Simulation summary

According to r2SCAN + spin-orbit coupling, CsNa2InBr6 (R3) has a spin-splitting energy ΔE (VB) of 13 meV, a VB spin-splitting coefficient α of 0.08 eV Å and a spin-splitting energy ΔE (CB) of 0.00 meV.
According to r2SCAN + spin-orbit coupling, TlC3ON3 (C2/c) has a spin-splitting energy ΔE (VB) of 0.00 meV, a VB spin-splitting coefficient α of 0.00 eV Å, a spin-splitting energy ΔE (CB) of 0.00 meV and a conduction band spin splitting parameter α_c of 0.00 eV Å.
According to r2SCAN + spin-orbit coupling, RhSF (P2_1/c) has a spin-splitting energy ΔE (VB) of 0.00 meV, a VB spin-splitting coefficient α of 0.00 eV Å, a spin-splitting energy ΔE (CB) of 0.00 meV and a conduction band spin splitting parameter α_c of 0.00 eV Å.
At the r2SCAN + spin-orbit coupling level, RbH2PO3Se (Cm) shows a spin-splitting energy ΔE (VB) of 16 meV, a VB spin-splitting coefficient α of 0.19 eV Å, a spin-splitting energy ΔE (CB) of 0.00 meV and a conduction band spin splitting parameter α_c of 0.07 eV Å.
According to r2SCAN + spin-orbit coupling, YPb2SbO6 (Fm-3m) has a spin-splitting energy ΔE (VB) of 0.00 meV, a VB spin-splitting coefficient α of 0.00 eV Å, a spin-splitting energy ΔE (CB) of 0.00 meV and a conduction band spin splitting parameter α_c of 0.00 eV Å.
At the r2SCAN + spin-orbit coupling level, Sr6As3N (P21/c) shows a spin-splitting energy ΔE (VB) of 0.00 meV, a VB spin-splitting coefficient α of 0.00 eV Å, a spin-splitting energy ΔE (CB) of 0.00 meV and a conduction band spin splitting parameter α_c of 0.00 eV Å.
At the r2SCAN + spin-orbit coupling level, LaAsO3 (R3m) shows a spin-splitting energy ΔE (VB) of 6 meV, a spin-splitting energy ΔE (CB) of 0.00 meV and a conduction band spin splitting parameter α_c of 0.05 eV Å.
According to r2SCAN + spin-orbit coupling, double perovskite AgCs2AsBr6 has a spin-splitting energy ΔE (VB) of 0.00 meV, a VB spin-splitting coefficient α of 0.00 eV Å, a spin-splitting energy ΔE (CB) of 0.00 meV and a conduction band spin splitting parameter α_c of 0.00 eV Å.
At the r2SCAN + spin-orbit coupling level, AuCuK2Cl6 (I4/mmm) shows a spin-splitting energy ΔE (VB) of 0.00 meV, a VB spin-splitting coefficient α of 0.00 eV Å, a spin-splitting energy ΔE (CB) of 0.00 meV and a conduction band spin splitting parameter α_c of 0.00 eV Å.
According to r2SCAN + spin-orbit coupling, AuSeBr (Pnma) has a spin-splitting energy ΔE (VB) of 0.00 meV, a VB spin-splitting coefficient α of 0.00 eV Å, a spin-splitting energy ΔE (CB) of 0.00 meV and a conduction band spin splitting parameter α_c of 0.00 eV Å.
At the r2SCAN + spin-orbit coupling level, C20H30Li2N2O12 (P-1) shows a spin-splitting energy ΔE (VB) of 0.00 meV, a VB spin-splitting coefficient α of 0.00 eV Å, a spin-splitting energy ΔE (CB) of 0.00 meV and a conduction band spin splitting parameter α_c of 0.00 eV Å.
At the r2SCAN + spin-orbit coupling level, moganite (SiO2) shows a spin-splitting energy ΔE (VB) of 0.00 meV, a VB spin-splitting coefficient α of 0.00 eV Å, a spin-splitting energy ΔE (CB) of 0.00 meV and a conduction band spin splitting parameter α_c of 0.00 eV Å.
At the r2SCAN + spin-orbit coupling level, HfVP3O12 (R3c) shows a spin-splitting energy ΔE (VB) of 0.00 meV and a spin-splitting energy ΔE (CB) of 0.00 meV.
At the r2SCAN + spin-orbit coupling level, Ti2SrO5 (C2) shows a spin-splitting energy ΔE (VB) of 0.00 meV and a spin-splitting energy ΔE (CB) of 0.00 meV.
According to r2SCAN + spin-orbit coupling, Y3AgO6 (P-1) has a spin-splitting energy ΔE (VB) of 0.00 meV, a VB spin-splitting coefficient α of 0.00 eV Å, a spin-splitting energy ΔE (CB) of 0.00 meV and a conduction band spin splitting parameter α_c of 0.00 eV Å.
At the r2SCAN + spin-orbit coupling level, Rb3Cd2Cl2F5 (I4/mmm) shows a spin-splitting energy ΔE (VB) of 0.00 meV, a VB spin-splitting coefficient α of 0.00 eV Å, a spin-splitting energy ΔE (CB) of 0.00 meV and a conduction band spin splitting parameter α_c of 0.00 eV Å.
According to r2SCAN + spin-orbit coupling, Zr3Pd4Sb4 (I-42m) has a spin-splitting energy ΔE (VB) of 0.00 meV, a VB spin-splitting coefficient α of 0.08 eV Å, a spin-splitting energy ΔE (CB) of 0.00 meV and a conduction band spin splitting parameter α_c of 0.08 eV Å.
At the r2SCAN + spin-orbit coupling level, C5H10N2O5 (C2/c) shows a spin-splitting energy ΔE (VB) of 0.00 meV, a VB spin-splitting coefficient α of 0.00 eV Å, a spin-splitting energy ΔE (CB) of 0.00 meV and a conduction band spin splitting parameter α_c of 0.00 eV Å.
At the r2SCAN + spin-orbit coupling level, CaYAgSe3 (P21/m) shows a spin-splitting energy ΔE (VB) of 0.00 meV, a VB spin-splitting coefficient α of 0.00 eV Å, a spin-splitting energy ΔE (CB) of 0.00 meV and a conduction band spin splitting parameter α_c of 0.00 eV Å.
According to r2SCAN + spin-orbit coupling, LaAgTiO4 (P4/nmm) has a spin-splitting energy ΔE (VB) of 0.00 meV, a VB spin-splitting coefficient α of 0.00 eV Å, a spin-splitting energy ΔE (CB) of 0.00 meV and a conduction band spin splitting parameter α_c of 0.00 eV Å.
At the r2SCAN + spin-orbit coupling level, TlBeInF4 (P21/m) shows a spin-splitting energy ΔE (VB) of 0.00 meV, a VB spin-splitting coefficient α of 0.00 eV Å, a spin-splitting energy ΔE (CB) of 0.00 meV and a conduction band spin splitting parameter α_c of 0.00 eV Å.
At the r2SCAN + spin-orbit coupling level, Fr2SeO3 (P-3m1) shows a spin-splitting energy ΔE (VB) of 0.00 meV, a VB spin-splitting coefficient α of 0.00 eV Å, a spin-splitting energy ΔE (CB) of 0.00 meV and a conduction band spin splitting parameter α_c of 0.00 eV Å.
According to r2SCAN + spin-orbit coupling, Zn3AsI3 (Pm) has a spin-splitting energy ΔE (VB) of 6 meV, a VB spin-splitting coefficient α of 0.36 eV Å, a spin-splitting energy ΔE (CB) of 3 meV and a conduction band spin splitting parameter α_c of 0.26 eV Å.
According to r2SCAN + spin-orbit coupling, C10H12AgF3N2O2 (P-1) has a spin-splitting energy ΔE (VB) of 0.00 meV, a VB spin-splitting coefficient α of 0.00 eV Å, a spin-splitting energy ΔE (CB) of 0.00 meV and a conduction band spin splitting parameter α_c of 0.00 eV Å.
At the r2SCAN + spin-orbit coupling level, K4HfSe4 (P42/nmc) shows a spin-splitting energy ΔE (VB) of 0.00 meV, a VB spin-splitting coefficient α of 0.00 eV Å, a spin-splitting energy ΔE (CB) of 0.00 meV and a conduction band spin splitting parameter α_c of 0.00 eV Å.
At the r2SCAN + spin-orbit coupling level, BiLa2H3 (C2/m) shows a spin-splitting energy ΔE (VB) of 0.00 meV, a VB spin-splitting coefficient α of 0.00 eV Å, a spin-splitting energy ΔE (CB) of 0.00 meV and a conduction band spin splitting parameter α_c of 0.00 eV Å.
According to r2SCAN + spin-orbit coupling, monoclinic cacodylic acid (C2H7AsO2) has a spin-splitting energy ΔE (VB) of 0.00 meV, a VB spin-splitting coefficient α of 0.00 eV Å, a spin-splitting energy ΔE (CB) of 0.00 meV and a conduction band spin splitting parameter α_c of 0.00 eV Å.
At the r2SCAN + spin-orbit coupling level, Al2CaSiO6 (C2) shows a spin-splitting energy ΔE (VB) of 3 meV and a spin-splitting energy ΔE (CB) of 0.00 meV.
At the r2SCAN + spin-orbit coupling level, SnSc2K2Se6 (C2/m) shows a spin-splitting energy ΔE (VB) of 0.00 meV, a VB spin-splitting coefficient α of 0.00 eV Å, a spin-splitting energy ΔE (CB) of 0.00 meV and a conduction band spin splitting parameter α_c of 0.00 eV Å.
At the r2SCAN + spin-orbit coupling level, PdK2I4 (I4/mmm) shows a spin-splitting energy ΔE (VB) of 0.00 meV, a VB spin-splitting coefficient α of 0.00 eV Å, a spin-splitting energy ΔE (CB) of 0.00 meV and a conduction band spin splitting parameter α_c of 0.00 eV Å.
According to r2SCAN + spin-orbit coupling, HfKPS5 (C2/m) has a spin-splitting energy ΔE (VB) of 0.00 meV, a VB spin-splitting coefficient α of 0.00 eV Å, a spin-splitting energy ΔE (CB) of 0.00 meV and a conduction band spin splitting parameter α_c of 0.00 eV Å.
At the r2SCAN + spin-orbit coupling level, LiMgBrCl2 (P21/m) shows a spin-splitting energy ΔE (VB) of 0.00 meV, a VB spin-splitting coefficient α of 0.00 eV Å, a spin-splitting energy ΔE (CB) of 0.00 meV and a conduction band spin splitting parameter α_c of 0.00 eV Å.